First-principles data

Formula & Space group & System & Functional & a-axis lattice thermal conductivity of a single 100 nm grain [W/(m K)] & Grain-interior phonon thermal conductivity parallel to b at 100 nm grain size [W/(m K)] & κ$_{L}$ ∥ c (within one 100 nm grain) [W/(m K)] \\
\hline
NdBO3 & Pnma & at 600 K & DFT-r2SCAN & 1.8 & 2.0 & 1.9 \\
Tl2Mn3Cl8 & C2/m & at 300 K & r2SCAN+U+rVV10 & 0.48 & 0.57 & 0.67 \\
Zn$_{3}$WN$_{4}$ & No. 121 & at T = 600 K & DFT-r2SCAN & 10 & 10 & 9.4 \\
PrP5 & P21/m & at 300 K & DFT-r2SCAN & 2.7 & 4.8 & 3.6 \\
RbGaS$_{2}$ & No. 15 & at T = 300 K & r2SCAN+rVV10 & 1.1 & 1.1 & 0.51 \\
Ni(VO)$_{2}$(PO$_{4}$)$_{2}$ & No. 14 & at T = 300 K & r2SCAN+U & 3.9 & 3.9 & 3.2 \\
CaZrS3 & Pnma & at 600 K & DFT-r2SCAN & 1.2 & 1.7 & 0.86 \\
Zn3Mn9O16 & P-4m2 & at 600 K & r2SCAN+U & 6.3 & 6.3 & 3.0 \\
VSe$_{4}$ & No. 15 & at T = 300 K & r2SCAN+rVV10 & 4.2 & 0.53 & 0.80 \\
K2Ni3F8 & C2/m & at 300 K & r2SCAN+U & 1.7 & 2.6 & 2.9 \\
CrRhBr$_{6}$ & No. 5 & at T = 300 K & r2SCAN+U+rVV10 & 4.0 & 3.8 & 0.95 \\
InAlO$_{3}$ & No. 148 & at T = 300 K & DFT-r2SCAN & 7.1 & 7.1 & 6.8 \\